Computed values

[HSE06 on r2SCAN geometries] amorphous InGaZnO4 (cooled at 270 K/ps), O atom (of a hydroxyl; neighbours In at 2.31 Å (which has 4 O), In at 2.40 Å (6 O), In at 2.46 Å (7 O), In at 2.57 Å (6 O); H at 0.976 Å; 0.98 Å from the defect) at interstitial H (charge -1; as a hydroxyl; nearest metals Zn at 2.3 Å, In at 2.5 Å, In at 2.6 Å, In at 2.7 Å and In at 2.9 Å) (remark: such values missed their lab check; a learned potential made the glass; metals trap two of the electrons, and in HSE06 such forms are almost never as stable as charge +1): ¹⁷O quadrupolar coupling constant C_Q = -4.95 MHz, η (EFG) = 0.31
[r2SCAN+rVV10] substitutional Zr on the Mo site with an adjacent H adatom in freestanding single-layer 2H-MoS₂ (remark: the same atoms are lower as another defect; such values missed their lab check): (+1/0) thermodynamic transition level above the valence band edge = -0.21 eV, (+1/0) thermodynamic transition level below the conduction band edge = 1.98 eV, ε(+1/0) − E_vac = -6.37 eV, (0/-1) thermodynamic transition level above the valence band edge = 0.70 eV, (0/-1) thermodynamic transition level below the conduction band edge = 1.07 eV, ε(0/-1) − E_vac = -5.46 eV
[PBEsol ΔSCF on r2SCAN+rVV10 geometries] (0001) surface of β-Si₃N₄ with NH₂ and NH coverages of 6.0 and 6.0 nm⁻², N atom (in C4H12NSi; bonded to H, C and Si; accepting an H bond from N) of the adsorbed product of the step N-H* + SiH2(NHtBu)2 → N-SiH2(NHtBu)* + tBuNH2, adsorbed at an areal density of 0.67/nm² (remark: not checked against measurements; the product may have lower forms): core-level N 1s binding-energy shift (relative to N bonded to H, C and Si in gaseous SiH2(NHtBu)2) = -1.16 eV
[rev-vdW-DF2] the reaction cyclo[C(CHCH3)CHCHCHCHCH]* → cyclo[C(CHCH2)CHCHCHCHCH]* + H* on Mo(111): C–H distance in the transition state, breaking bond = 1.54 Å, ν_imag of the transition state (magnitude, slab frozen) = 880 cm^-1, Bader charge on the adsorbate in the transition state (net) = -1.29 e, zero-point energy contribution to the forward activation barrier = -0.21 eV
[ωB97X-D3(BJ)] gaseous SF3Cl⁺, doublet, in loosely held pieces, cation of: chlorotrifluorosulfur: closest S-F distance = 1.509 Å, S–Cl interatomic distance = 2.967 Å
[rev-vdW-DF2] CHCHCCHCHO/Cu(111) adsorption system (remark: this method missed its lab check): formation energy taking CH₄(g), H₂O(g) and H₂(g) as reference states = 7.30 eV
[r2SCAN+rVV10//rev-vdW-DF2] reaction Al(EtCp)I* → Al(EtCp)* + I* on Al/Ir-terminated IrAl(110) (remark: the same calculation in rev-vdW-DF2 missed its lab check; the barrier may be far too high, as the path may not begin at the reactant's lowest pose; no saddle, as the path falls straight to the products): Ea along the proposed path (from the adsorbed reactant) = 0.67 eV
[DFT-r2SCAN] V_O with added Cl near the a-Al₂O₃/a-InGaZnO₄ interface, 0.7 Å from interface 2 on the amorphous InGaZnO₄ side (remark: one site in one model; shallow levels aren't counted): q for E_VBM ≤ EF ≤ E_CBM in a-InGaZnO₄ = 1 e
[ωB97M-V//ωB97X-D3(BJ)] cleavage of free WF₅⁺ into WF₄ and F with the charge retained on the F fragment (remark: not checked against measurements): dissociation energy at 0 K = 12.84 eV
[r2SCAN+rVV10 with HSE06 band edges] 2H-MoTe2 (P63/mmc), N on Te's site (remark: this method missed its lab check): (0/-1) thermodynamic transition level above the valence band edge = 0.35 eV, (0/-1) thermodynamic transition level below the conduction band edge = 0.84 eV
[LC-ωPBE-D3(BJ)/SMD//B3LYP-D4] aqueous cleavage of the Si-O bond of Si(OSiH3)2(CH3)-OSiH3 (a cluster model of a low-k organosilicate) by water (helped by F⁻), with 3 extra explicit water molecules and 1 M etchant, via an associative route (remark: this method missed its lab check; the change with temperature is unreliable): base-10 logarithm of the per-bond Eyring rate in s⁻¹ at 80 °C and an etchant concentration of 1 mol L⁻¹ = -5.1
[ωB97M-V//ωB97X-D3(BJ)] reaction GaH(OH)₂(g) → Ga(OH)₂(g) + H(g) (remark: not checked against measurements): 0 K bond dissociation energy = 3.37 eV